Computed values

ScAlB3 (Cmcm, no. 63)
functional: r2SCAN
shear modulus μ: 186 GPa
E-modulus: 421 GPa
Poisson's ratio (μ): 0.13
density: 3.50 g/cc
bulk modulus under hydrostatic loading: 187 GPa
universal elastic anisotropy index: 0.18

K4Ni3O6 (P1, no. 1)
functional: r2SCAN+U
shear modulus μ: 18.4 GPa
E-modulus: 48.2 GPa
Poisson's ratio (μ): 0.31
density: 3.37 g/cc
bulk modulus under hydrostatic loading: 40.8 GPa
universal elastic anisotropy index: 1.8